According to transition-state theory on rev-vdW-DF2//r2SCAN+rVV10 (no better than guessing on published processes), the initial uptake of (benzene)(1,3-cyclohexadiene)ruthenium with no inhibitor on clean Ru(0001) vs. amorphous SiO2 with 4.1 OH/nm² (10 Pa precursor partial pressure) (remark: this method missed its lab check on sticking probabilities; first steps on ideal surfaces, not a film's selectivity; one patch of a glass that a learned potential made; the limits are for a further step that takes 1 s or no time; the slab has a lower form; this approach missed its lab check on selectivity; uptake on Ru(0001) may be too high; uptake on SiO2 may be too low) has a lower bound on the orders of magnitude by which uptake is faster on Ru(0001) than on SiO2 at 150 °C of 2.7, a lower bound on the orders of magnitude by which uptake is faster on Ru(0001) than on SiO2 at 250 °C of 3.2, a lower bound on the orders of magnitude by which uptake is faster on Ru(0001) than on SiO2 at 350 °C of 3.6, an upper bound for the uptake rate on Ru(0001) relative to that on SiO2, as log10, at 150 °C of 6.0, an upper bound for the uptake rate on Ru(0001) relative to that on SiO2, as log10, at 250 °C of 8.6 and an upper bound for the uptake rate on Ru(0001) relative to that on SiO2, as log10, at 350 °C of 10.3.